crystal  space group  case  theory  remark  γ$_{surf}$ [J/m^2]
CuYBC(1 0 0) slab  P4/nmm, No. 129  8.9-Å-thick slab  r2SCAN+rVV10  doubtful: it includes the strain energy of another functional's geometry  2.30
AlRuMnTi(1 1 0) slab  F$\bar{4}$3m, No. 216  6.3-Å-thick slab  DFT (PBEsol)  -  2.42
BaReF6  R-3m  (11-20) surface, 11.2 Å film  r2SCAN meta-GGA  -  0.28
Zr2InAl  Pmmm  (110) surface, 5.0 Å film  r2SCAN meta-GGA  -  1.52
Hg$_{3}$SnS$_{4}$(1 0 0) slab  I$\bar{4}$2m, No. 121  15.0-Å-thick slab  r2SCAN meta-GGA  -  0.22
HfPdCu  I4mm  (110) surface, 11.9 Å film  BEEF-vdW  doubtful: it includes the strain energy of another functional's geometry  1.63
Al$_{3}$GaP$_{2}$Sb$_{2}$(0 1 0) slab  Cm, No. 8  6.2-Å-thick slab  r2SCAN meta-GGA  -  0.75
L12 TiIr3  Pm-3m  (311) surface, 5.8 Å film  r2SCAN meta-GGA  -  3.27